{"formula": "Si(100)-(2×1) with the dangling bond of every dimer atom saturated by one F", "case": "surface F atom (bonded to Al of the adsorbate; 0.7 Å below the adsorbate-free surface's top heavy atom) beside reacted AlMe2Cl (split into CH3AlClF (with F from the slab, on F) and CH3 (on Si)), coverage 0.85 per nm²", "xc": "PBEsol ΔSCF on r²SCAN+rVV10 geometries", "remark": "its lab check passed, but had no case like this; other products may be lower", "BE(F 1s) relative to E_vac of the surface prior to adsorption (single-line experimental calibration) [eV]": 690.98}
{"formula": "amorphous Al2O3 surface at a coverage of 7.2 F atoms per nm²", "case": "surface F atom (bonded to Al; 0.3 Å above the adsorbate-free surface's top heavy atom) beside intact adsorbed EtSH, coverage 0.90 per nm²", "xc": "r²SCAN ΔSCF on r²SCAN+rVV10 geometries", "remark": "its lab check passed, but had no case like this; one small patch, and a learned potential made the glass; the surface is metastable, as it has a lower form; a bond of the surface opens", "BE(F 1s) relative to E_vac of the surface prior to adsorption (single-line experimental calibration) [eV]": 691.32}
{"formula": "bare (001) surface of monoclinic HfO2", "case": "F atom (in F5W; bonded to W; one of 2 alike) of reacted WF6 (split into F5OW (with O from the slab, on Hf) and F (on Hf)), coverage 0.95 per nm²", "xc": "HSE06 ΔSCF on r²SCAN+rVV10 geometries", "remark": "its lab check passed, but had no case like this; the surface is metastable, as it has a lower form; other products may be lower; less sure, as electrons probably drifted into a level that the hole pulls down", "BE(F 1s) relative to E_vac of the surface prior to adsorption (single-line experimental calibration) [eV]": 692.38}
{"formula": "amorphous SiO2 bearing 4.1 silicon-bound CH3 groups per square nanometer", "case": "F atom (bonded to C of the surface) of reacted F2 (split into F (on Si) and CH3F (with CH3 from the slab, with no bond to the surface)), coverage 0.69 per nm²", "xc": "HSE06 ΔSCF on r²SCAN+rVV10 geometries", "remark": "its lab check passed, but had no case like this; one small patch, and a learned potential made the glass; other products may be lower", "BE(F 1s) relative to E_vac of the surface prior to adsorption (single-line experimental calibration) [eV]": 690.97}